First-principles data

Task: estimate the v2-sregTM result for Ba3MgO (Pm-3m, No. 221).
Answer: density of states within about 0.4 eV of the Fermi level 0.959 states/eV per atom

Q: What does PBEsol+SOC give for the V_Au⁰ defect (next to 12 Au) in Au7Ca (Fm-3m, No. 225) (32-atom cell)?
A: The density of states within about 0.4 eV of the Fermi level is 0.356 states/eV per atom.

Task: estimate the r2SCAN+SOC result for NbPt6Sn (P4/mmm, No. 123).
Answer: density of states within about 0.4 eV of the Fermi level 0.583 states/eV per atom

Q: What does HSE06 give for the V_Ta⁰ defect in AlC2Ta2Ti (P6_3/mmc, No. 194) (48-atom cell)?
A: The density of states within about 0.4 eV of the Fermi level is 0.236 states/eV per atom.

Q: What does PBEsol give for Y9Zn2Ga (Cmmm)?
A: The density of states within about 0.4 eV of the Fermi level is 1.215 states/eV per atom, the shear modulus (Hill average) is 28.03 GPa, the Young's modulus (Hill average) is 70.55 GPa, the highest zone-centre vibration of the computed cell is 165.3 cm⁻¹, the energy of mixing from Y3Zn and Y3Ga in the P4/mmm structure is -0.814 meV/atom and the Poisson's ratio (Hill average) is 0.259.

Q: What does HSE06 give for Si substituting for C (site 3 of 3) in TaNb5C6 (P-3m1) (1 in 24)?
A: The density of states within about 0.4 eV of the Fermi level is 0.284 states/eV per atom.

Q: What does r2SCAN+rVV10 give for the Sn_Fe defect (next to 4 Fe and 4 Ga) in D03 Fe3Ga (1 in 24) (remark: doubtful: the average over energy may be far from the value at the Fermi level itself, and can even change the other way)?
A: The density of states within about 0.4 eV of the Fermi level is 0.659 states/eV per atom.

Q: What does PBEsol give for Au2Pd6Pt (C2/m, No. 12)?
A: The density of states within about 0.4 eV of the Fermi level is 1.436 states/eV per atom.

Task: estimate the r2SCAN result for the V_Sb⁰ defect in S2SbSc4 (P2_1/m, No. 11) (28-atom cell).
Answer: density of states within about 0.4 eV of the Fermi level 0.631 states/eV per atom

Q: What does r2SCAN+SOC give for ordered Hf2.5Ti1.5Mo3 (Pm, No. 6)?
A: The density of states within about 0.4 eV of the Fermi level is 1.197 states/eV per atom.

Q: What does HSE12s give for the In_Al defect in AlAu (P-6m2, No. 187) (3.7% In)?
A: The density of states within about 0.4 eV of the Fermi level is 0.262 states/eV per atom.

Q: What does LDA give for the Mn_Co defect in CoScSi2Ti (C2/m, No. 12) (1 in 6)?
A: The density of states within about 0.4 eV of the Fermi level is 0.690 states/eV per atom.

Q: What does PBEsol give for Pt substituting for Ir in IrAl3 (P63/mmc) (5.56% Pt)?
A: The density of states within about 0.4 eV of the Fermi level is 0.237 states/eV per atom.

Q: What does r2SCAN give for the Mo_Nb defect (next to 12 Co, 1 Nb and 3 Pt) in Co8Nb3Pt (P3m1, No. 156) (1 in 9) (remark: not the ground state)?
A: The density of states within about 0.4 eV of the Fermi level is 1.054 states/eV per atom, the spin polarisation near the Fermi level is -31.55 %, the net spin moment of the cell is 42.49 μB and the largest spin moment on one atom is 1.873 μB.

Task: estimate the r2SCAN+SOC result for Ga2PdY2 (C2/m, No. 12).
Answer: density of states within about 0.4 eV of the Fermi level 0.635 states/eV per atom

Q: What does rVV10 give for Sc substituting for Ta (next to 5 Se and 1 Te) in Ta2W2Se7Te (Pm) (1 in 4)?
A: The density of states within about 0.4 eV of the Fermi level is 0.520 states/eV per atom.